{"compound": "Li2SrSiO4", "space_group": "P3121", "method": "r2SCAN+rVV10", "magnetic moment per atom [μB/atom]": 0.0}